| Crystal | Case | Method | Remark | Result |
|---|---|---|---|---|
| amorphous Al2O3 with 7.2 OH per nm² | Br atom (in Br3Si; bonded to Si; one of 3 alike) of reacted SiBr4 (split into Br3HOSi (with OH from the slab, with no bond to the surface) and Br (on Al)), coverage 0.90 per nm² | r2SCAN ΔSCF on r2SCAN+rVV10 geometries | not checked against measurements; one small patch, and a learned potential made the glass; the surface is metastable, as it has a lower form; other products may be lower | Br 3d5/2 binding energy minus that of Br bonded to Si in gaseous SiBr4 -1.29 eV; ΔBE_initial(Br 3d5/2) vs. Br bonded to Si in SiBr4(g) -0.53 eV; Br 3d5/2 final-state shift (screening part only) vs. Si-bonded Br in SiBr4(g) -0.76 eV |
| hydroxylated monoclinic HfO2(-111), with 2.3 terminal OH and 2.3 bridging OH per nm² | Br atom (in Br3Hf; bonded to Hf) of the adsorbed product of the step O-H* + HfBr4 → O-HfBr3* + HBr, coverage 0.76 per nm² | PBEsol ΔSCF on r2SCAN+rVV10 geometries | not checked against measurements; the product may have lower forms | Br 3d5/2 binding energy minus that of Br bonded to Hf in gaseous HfBr4 -2.18 eV |
| dehydrated amorphous SiO2 with strained, exposed Si sites and 1.4 free OH/nm² | Br atom (in Br3Hf; bonded to Hf; one of 2 alike) of reacted HfBr4 (split into Br3Hf (on O and Si) and Br (on Si)), at a coverage of 0.69/nm² | r2SCAN ΔSCF on r2SCAN+rVV10 geometries | not checked against measurements; one small patch, and a learned potential made the glass; the surface is metastable, as it has a lower form; other products may be lower | Br 3d5/2 binding energy minus that of Br bonded to Hf in gaseous HfBr4 -1.69 eV; ΔBE_initial(Br 3d5/2) vs. Br bonded to Hf in HfBr4(g) -0.96 eV; Br 3d5/2 final-state shift (screening part only) vs. Hf-bonded Br in HfBr4(g) -0.73 eV |
| clean m-ZrO2(-111) | Br atom (bonded to Zr of the surface) of reacted HBr (split into Br (on Zr) and H (on O)), at a coverage of 0.75/nm² | HSE06 ΔSCF on r2SCAN+rVV10 geometries | not checked against measurements; other products may be lower | Br 3d5/2 binding energy minus that of Br bonded to H in gaseous HBr -3.78 eV |
| AlN(10-10), with one NH2 on each top Al and one H on each top N | Br atom (in AlBr2; bonded to Al; accepting 3 H bonds from N; one of 2 alike) of the adsorbed product of the step N-H* + AlBr3 → N-AlBr2* + HBr, coverage 1.08 per nm² | PBEsol ΔSCF on r2SCAN+rVV10 geometries | not checked against measurements; the product may have lower forms | Br 3d5/2 binding energy minus that of Br bonded to Al in gaseous AlBr3 -3.17 eV |
| (2×2)-O/Ru(0001) (0.25 ML, hcp hollow) | Br atom (bonded to 3 Ru of the surface) of reacted HBr (split into Br (on Ru) and H (on Ru)), at a coverage of 0.99/nm² | r2SCAN ΔSCF on r2SCAN+rVV10 geometries | not checked against measurements; other products may be lower | Br 3d5/2 BE shift (after adding the work function of the surface without adsorbates, reference: Br attached to H in HBr vapor) -3.05 eV; initial-state contribution to the bromine 3d5/2 chemical shift from bromine bonded to hydrogen in HBr vapour, corrected by adding the adsorbate-free substrate's work function 1.11 eV; electronic relaxation part of the work-function-corrected bromine 3d5/2 XPS shift vs. Br attached to H in HBr vapour (Φ of the adsorbate-free surface added) -4.16 eV |
| Ir(111)-(2×2) with 0.25 ML of O in fcc sites | Br atom (bonded to Ir of the surface; one of 2 alike) of reacted Br2 (split into 2 × Br (on Ir)), at a coverage of 0.98/nm² | PBEsol ΔSCF on r2SCAN+rVV10 geometries | not checked against measurements; other products may be lower | Br 3d5/2 XPS BE shift (ref. Br bonded to Br in Br2 gas, adsorbate-free surface WF added) -4.23 eV |
| bare NiAl (110) substrate | Br atom (bonded to Al and 2 Ni of the surface) of adsorbed atomic Br, at a coverage of 1.08/nm² | PBEsol ΔSCF on r2SCAN+rVV10 geometries | not checked against measurements | Br 3d5/2 BE shift (after adding the work function of the surface without adsorbates, reference: Br attached to H in HBr vapor) -3.26 eV |
| TiN(111) covered by 2/3 ML O + 1/3 ML OH, both on the N sites that continue the bulk lattice | Br atom (no bond to the surface; accepting 2 H bonds from O) of reacted HBr (split into Br (with no bond to the surface) and H (on O)), at a coverage of 1.08/nm² | RPBE ΔSCF on r2SCAN+rVV10 geometries | not checked against measurements; an idealized termination; other products may be lower | Br 3d5/2 BE shift (after adding the work function of the surface without adsorbates, reference: Br attached to H in HBr vapor) -5.99 eV |
| W(110) (clean surface) | Br atom (in Br4Hf; bonded to Hf, and to W of the surface; one of 2 alike) of reacted HfBr4 (split into Br2Hf (on W) and 2 × Br (on W)), at a coverage of 0.88/nm² | RPBE ΔSCF on r2SCAN+rVV10 geometries | not checked against measurements; other products may be lower | Br 3d5/2 BE shift (after adding the work function of the surface without adsorbates, reference: Br attached to Hf in HfBr4 vapor) -1.90 eV |
| Cl-terminated Si(100)-(2×1) (one Cl per dimer atom) | Br atom (in Br3Hf; bonded to Hf; one of 3 alike) of reacted HfBr4 (split into Br3ClHf (with Cl from the slab, with no bond to the surface) and Br (on Si)), at a coverage of 0.85/nm² | r2SCAN ΔSCF on r2SCAN+rVV10 geometries | not checked against measurements; other products may be lower | Br 3d5/2 binding energy minus that of Br bonded to Hf in gaseous HfBr4 -0.89 eV; ΔBE_initial(Br 3d5/2) vs. Br bonded to Hf in HfBr4(g) -0.05 eV; Br 3d5/2 final-state shift (screening part only) vs. Hf-bonded Br in HfBr4(g) -0.84 eV |
| p(2×1)-O/Mo(110) (0.5 ML, threefold hollow) | Br atom (bonded to Hf) of intact adsorbed HfBr4, at a coverage of 0.89/nm² | r2SCAN ΔSCF on r2SCAN+rVV10 geometries | not checked against measurements; partly dissociated, with a bond stretched by over 18% | Br 3d5/2 BE shift (after adding the work function of the surface without adsorbates, reference: Br attached to Hf in HfBr4 vapor) -2.09 eV; initial-state contribution to the bromine 3d5/2 chemical shift from bromine bonded to hafnium in HfBr4 vapour, corrected by adding the adsorbate-free substrate's work function -0.42 eV; electronic relaxation part of the work-function-corrected bromine 3d5/2 XPS shift vs. Br attached to Hf in HfBr4 vapour (Φ of the adsorbate-free surface added) -1.67 eV |